Calculated properties

Within DFT (r2SCAN), vacancy-assisted Fe migration in zirconium disilicide (Cmcm, No. 63) (replacing Zr, paired with a vacancy on the Zr sublattice, axis lengths c < a < b) is found to have a net Bader charge of the Fe atom in the transition state of -1.01 e, a m_Fe at the TS of 0 Bohr magnetons, a defect relaxation volume in the saddle-point configuration of 1.9 Å3, a shortest Fe-Si interatomic distance at the saddle point of 2.19 Å and a shortest Fe-Zr interatomic distance at the saddle point of 2.53 Å.